First-principles data

When Zr2PtS2Se4 (P3m1) is calculated with r2SCAN+rVV10, the elastic constant C13 is 12.79 GPa, the elastic constant C33 is 36.06 GPa, the elastic constant C44 is 13.97 GPa and the Poisson's ratio (Hill average) is 0.217.

When MgGa2GeN4 (I-42m) is calculated with DFT (PBEsol), the elastic constant C13 is 141.8 GPa, the elastic constant C33 is 227.1 GPa, the elastic constant C44 is 141.0 GPa, the Poisson's ratio (Hill average) is 0.272, the longitudinal speed of sound in a polycrystal is 7.515 km/s and the transverse speed of sound in a polycrystal is 4.206 km/s.

When Ga2Al4P3As3 (P3m1) is calculated with DFT (PBEsol), the elastic constant C13 is 37.64 GPa, the elastic constant C33 is 165.0 GPa, the elastic constant C44 is 34.43 GPa, the Poisson's ratio (Hill average) is 0.268, the Vickers hardness (empirical estimate) is 6.469 GPa and the longitudinal speed of sound in a polycrystal is 6.100 km/s.

When LaTlSSe (P-6m2) is calculated with DFT (PBEsol), the elastic constant C13 is 29.93 GPa, the elastic constant C33 is 63.25 GPa, the elastic constant C44 is 20.51 GPa, the Poisson's ratio (Hill average) is 0.302, the longitudinal speed of sound in a polycrystal is 3.274 km/s and the transverse speed of sound in a polycrystal is 1.744 km/s.

When the Pd-Au-Zn compound PdAuZn (I4mm) is calculated with HSE12s (remark: doubtful: it relaxed to a cell whose proportions differ from the given one's by over 8%), the elastic constant C13 is 128.8 GPa, the elastic constant C33 is 157.3 GPa, the elastic constant C44 is 67.90 GPa, the Poisson's ratio (Hill average) is 0.394, the longitudinal speed of sound in a polycrystal is 3.663 km/s and the transverse speed of sound in a polycrystal is 1.532 km/s.

We ran rev-vdW-DF2 on GaAsSiSe (P3m1) and found that its elastic constant C13 is 14.24 GPa, its elastic constant C33 is 25.78 GPa, its elastic constant C44 is 9.82 GPa and its Poisson's ratio (Hill average) is 0.238.

We ran DFT (PBEsol) on Ni2Co3 (R-3m) and found that its elastic constant C13 is 122.6 GPa, its elastic constant C33 is 463.8 GPa, its elastic constant C44 is 104.6 GPa, its largest spin moment on one atom is 1.675 μB, its Poisson's ratio (Hill average) is 0.279 and its longitudinal speed of sound in a polycrystal is 6.528 km/s.

We ran DFT (PBEsol) on the Ru-Ni-Ir compound RuNiIr (I4mm) and found that its elastic constant C13 is 228.9 GPa, its elastic constant C33 is 395.8 GPa, its elastic constant C44 is 199.6 GPa, its Drude plasma energy (mean over directions) is 6.845 eV, its Drude plasma energy (in the basal plane) is 7.284 eV and its Drude plasma energy (along c) is 5.870 eV.

We ran DFT (PBEsol) on the Fe-Ni compound FeNi5 (P-6m2) and found that its elastic constant C13 is 125.7 GPa, its elastic constant C33 is 410.2 GPa, its elastic constant C44 is 69.87 GPa, its largest spin moment on one atom is 2.364 μB, its Poisson's ratio (Hill average) is 0.316 and its longitudinal speed of sound in a polycrystal is 6.084 km/s.

When the calcium cadmium oxide CaCdO2 (R-3m) is calculated with DFT (PBEsol), the elastic constant C13 is 85.20 GPa, the elastic constant C33 is 197.3 GPa, the elastic constant C44 is 49.80 GPa, the Poisson's ratio (Hill average) is 0.309, the longitudinal speed of sound in a polycrystal is 5.914 km/s and the transverse speed of sound in a polycrystal is 3.111 km/s.

When Cs3Br2I (P-3m1) is calculated with DFT (PBEsol), the elastic constant C13 is 9.84 GPa, the elastic constant C33 is 15.38 GPa, the elastic constant C44 is 9.19 GPa, the Poisson's ratio (Hill average) is 0.303, the longitudinal speed of sound in a polycrystal is 2.207 km/s and the transverse speed of sound in a polycrystal is 1.172 km/s.

We ran HSEsol on the lithium silver aluminum telluride LiAgAl2Te4 (I-4) and found that its elastic constant C13 is 34.04 GPa, its elastic constant C33 is 53.50 GPa, its elastic constant C44 is 22.68 GPa, its Poisson's ratio (Hill average) is 0.320, its longitudinal speed of sound in a polycrystal is 3.596 km/s and its transverse speed of sound in a polycrystal is 1.852 km/s.

When the indium aluminum antimonide In2Al5Sb7 (I-4m2) is calculated with DFT (PBEsol), the elastic constant C13 is 38.40 GPa, the elastic constant C33 is 73.54 GPa, the elastic constant C44 is 33.60 GPa, the Poisson's ratio (Hill average) is 0.278, the Vickers hardness (empirical estimate) is 3.975 GPa and the longitudinal speed of sound in a polycrystal is 4.262 km/s.

When the zinc bismuth tin oxide ZnBi2SnO6 (R3) is calculated with DFT (PBEsol), the elastic constant C13 is 50.41 GPa, the elastic constant C33 is 125.8 GPa, the elastic constant C44 is 29.72 GPa, the Poisson's ratio (Hill average) is 0.367, the longitudinal speed of sound in a polycrystal is 4.018 km/s and the transverse speed of sound in a polycrystal is 1.842 km/s.

We ran DFT (PBEsol) on Al2CS (P-4m2) and found that its elastic constant C13 is 82.51 GPa, its elastic constant C33 is 188.4 GPa, its elastic constant C44 is 82.37 GPa, its Poisson's ratio (Hill average) is 0.263, its longitudinal speed of sound in a polycrystal is 8.778 km/s and its transverse speed of sound in a polycrystal is 4.978 km/s.

When the Zr-Zn-Ga compound ZrZnGa2 (P4/mmm) is calculated with HSE06 hybrid DFT, the elastic constant C13 is 60.97 GPa, the elastic constant C33 is 222.1 GPa, the elastic constant C44 is 69.00 GPa, the Poisson's ratio (Hill average) is 0.225, the longitudinal speed of sound in a polycrystal is 5.296 km/s and the transverse speed of sound in a polycrystal is 3.155 km/s.

We ran DFT (PBEsol) on the Lu-Zr-Rh compound Lu2ZrRh (P4/mmm) and found that its elastic constant C13 is 65.67 GPa, its elastic constant C33 is 111.5 GPa, its elastic constant C44 is 49.40 GPa, its Poisson's ratio (Hill average) is 0.320, its longitudinal speed of sound in a polycrystal is 3.610 km/s and its transverse speed of sound in a polycrystal is 1.859 km/s.

We ran DFT (PBEsol) on the Sr-Ni-Cu compound SrNiCu2 (R3m) and found that its elastic constant C13 is 20.53 GPa, its elastic constant C33 is 107.0 GPa, its elastic constant C44 is 13.02 GPa, its Poisson's ratio (Hill average) is 0.304, its longitudinal speed of sound in a polycrystal is 4.252 km/s and its transverse speed of sound in a polycrystal is 2.255 km/s.

We ran DFT (PBEsol) on LiLuSeTe (P3m1) and found that its elastic constant C13 is 22.33 GPa, its elastic constant C33 is 57.25 GPa, its elastic constant C44 is 3.36 GPa and its Poisson's ratio (Hill average) is 0.366.

We ran HSE06 hybrid DFT on the La-Ag-Ga compound LaAgGa2 (R-3m) and found that its elastic constant C13 is 43.50 GPa, its elastic constant C33 is 91.24 GPa, its elastic constant C44 is 45.33 GPa, its Poisson's ratio (Hill average) is 0.271, its longitudinal speed of sound in a polycrystal is 4.112 km/s and its transverse speed of sound in a polycrystal is 2.304 km/s.

When PdPt5Fe2 (I4/mmm) is calculated with DFT (PBEsol) (remark: not the ground state), the elastic constant C13 is 199.3 GPa, the elastic constant C33 is 324.9 GPa, the elastic constant C44 is 112.0 GPa, the largest spin moment on one atom is 3.264 μB, the Poisson's ratio (Hill average) is 0.336 and the longitudinal speed of sound in a polycrystal is 4.600 km/s.

We ran HSE06 hybrid DFT on the strontium barium sulfide Sr4BaS5 (I4/mmm) and found that its elastic constant C13 is 19.45 GPa, its elastic constant C33 is 109.5 GPa, its elastic constant C44 is 25.31 GPa, its Poisson's ratio (Hill average) is 0.235, its longitudinal speed of sound in a polycrystal is 4.949 km/s and its transverse speed of sound in a polycrystal is 2.913 km/s.

When the Sc-Rh-Cu compound ScRh2Cu (P4/mmm) is calculated with HSE06 hybrid DFT, the elastic constant C13 is 153.0 GPa, the elastic constant C33 is 199.8 GPa, the elastic constant C44 is 85.00 GPa, the Poisson's ratio (Hill average) is 0.344, the longitudinal speed of sound in a polycrystal is 5.214 km/s and the transverse speed of sound in a polycrystal is 2.539 km/s.

When Li5PTe (P4/mmm) is calculated with DFT (PBEsol), the elastic constant C13 is 22.79 GPa, the elastic constant C33 is 61.83 GPa, the elastic constant C44 is 44.45 GPa, the Poisson's ratio (Hill average) is 0.171, the longitudinal speed of sound in a polycrystal is 5.221 km/s and the transverse speed of sound in a polycrystal is 3.289 km/s.